With DFT-r2SCAN, we obtain for orthorhombic V₂WSi₆ [C222, no. 21] ([001] axis strained uniaxially by -2%) a cell volume per atom of 12.7 A^3/atom. With DFT-PBEsol, we obtain for Fe6NO [R-3] a cell volume per atom of 9.8 A^3/atom.